1. Mo4 W5 (space group P-3m1), +3% shear strain between [1-100] and [0001]: r²SCAN density of states N(E) averaged over approximately E_F ± 0.2 eV 0.476 states/eV per atom, strain energy per atom 6.593 meV per atom, stress in shear 4.680 GPa
2. Ga3SbN3As (space group P3m1): r2SCAN+SOC density of states N(E) averaged over approximately E_F ± 0.2 eV 0.218 states/eV per atom
3. Ag2 La2 O5 (space group C2/m), -4.5% biaxial strain in the (100) plane: optB88-vdW density of states N(E) averaged over approximately E_F ± 0.2 eV 0.300 states/eV per atom
4. Pb1 Si1 Sn1 Sr2 (space group Pm), +2.4% biaxial strain in the (010) plane, other dimensions held: SCAN+rVV10 density of states N(E) averaged over approximately E_F ± 0.2 eV 0.443 states/eV per atom